3R delafossite YCuO2; r2SCAN; formation enthalpy -2.6 eV per atom
L10 PdZn (P4/mmm), (101) surface, sites: 1; RPA, on RPBE's structures; ΔE_H* (RPA) -0.20 eV; RPA adsorption energy of CO -0.63 eV; adsorption energy difference (H minus CO) in the random phase approximation 0.43 eV
RbGaSe3 (Cc, no. 9); HSE06; calculated smallest direct band-gap energy E_g,dir 2.67 eV
Mg3AsN (R-3c, no. 167); HSE06; calculated smallest direct band-gap energy E_g,dir 2.28 eV; calculated fundamental gap including spin–orbit effects 2.22 eV
TiTaAuN (P63mc, no. 186); r2SCAN; bulk modulus 217 GPa
Li3InV2O8 (R3, no. 146); GW (G₀W₀@r2SCAN); calculated energy gap 5.5 eV
MgBe2S3 (Cmc21, no. 36), P at the S position; the study of a defect (r2SCAN, along one configuration coordinate); room-temperature linewidth of the acceptor emission band 0.45 eV; Huang-Rhys factor of the defect 9.0
CsCo20As6 (P-3m1, no. 164); r2SCAN, with faces that a learned potential relaxed and DFT didn't; formation energy of a 5 nm nanoparticle from MLIP-relaxed slabs (no DFT relaxation) 0.113 eV per atom
LiNbFeSi (F-43m, no. 216); r2SCAN; theoretical density 6.29 g cm⁻³; decomposition energy (negative if stable) 97 meV atom⁻¹; cohesive energy per atom 4.66 eV per atom
Ta4InB4 (Immm); r2SCAN; volume 13 A^3/atom
Zr16N17 (R-3m), (0001) surface; r2SCAN (remark: on (0001), O next to Zr, H to N); DFT-r2SCAN reaction barrier for H2O dissociation starting from the free molecule and clean surface 0.43 eV; r2SCAN activation energy for dissociation of adsorbed H2O 0.77 eV; E_TS(H2O dissociation, r²SCAN) 0.43 eV
Ti5IrO12 (F222, no. 22); r2SCAN+U; theoretical density 4.95 g cm⁻³
IrTaO4 (P-421m, no. 113); HSE06; calculated energy gap 2.7 eV
Li5IrPd4In6 (F-43m, no. 216); r2SCAN+rVV10; shear modulus of elasticity 32 GPa; E 87 GPa
Mn4VN5 (I4/m, no. 87), neutral vacant N site; r2SCAN; change in total supercell magnetisation on introducing a vacancy 0.39 μB
Pd3Ge (Pnma, no. 62), (110)-oriented surface; r2SCAN; surface energy γ 1.4 J/m^2
Pt8AlSnGe6 (Pm, no. 6); r2SCAN; shear modulus of elasticity 61 GPa; E 161 GPa
ordered Ge0.5Si0.5O2 (C2221, no. 20); r2SCANh; calculated energy gap 6.2 eV
Ba6Pd5 (R-3, no. 148), (11-20)-oriented surface; r2SCAN; work function Φ 2.2 eV
Cu2GeS3 (Cmc21); HSE06; volume 19 A^3/atom
Hf12Re5Os4Au5 (C2/m, no. 12), (001)-oriented surface; r2SCAN; surface energy γ 1.3 J/m^2
Tl2ThTe3 (Fddd, no. 70); r2SCAN+rVV10; theoretical density 7.69 g cm⁻³; decomposition energy (negative if stable) -36 meV atom⁻¹; cohesive energy per atom 4.02 eV per atom
SrTe2O7 (P2/c, no. 13); r2SCAN; magnetization M 0.0 μB per atom
PbSe2O5 (C2/c); r2SCAN+rVV10; theoretical density 5.55 g cm⁻³; decomposition energy (negative if stable) 46 meV atom⁻¹; cohesive energy per atom 3.83 eV per atom [lab value: PbSe2O5 (monoclinic): density 5.93 g/cm³ (X-ray diffraction)]